{"formula": "dimerized Si(100)-(2×1) with one terminal Si-I bond per dimer atom", "case": "etch step (*Si)2(*SiI)SiI + HCl(g) → (*Si)2SiICl + *SiHI (HCl breaking the Si-Si dimer bond), 1.18 nm² cell", "xc": "r²SCAN+rVV10", "remark": "includes the strain of a crowded layer; its k-points omit Γ, so the gap may be too wide", "calculated HOMO–LUMO gap of the thin slab before the step, including surface states [eV]": 1.40, "calculated Eg of the thin slab at the TS, surface states included [eV]": 1.33, "calculated energy gap Eg of the thin slab with its surface states after reaction, before product desorption [eV]": 1.42}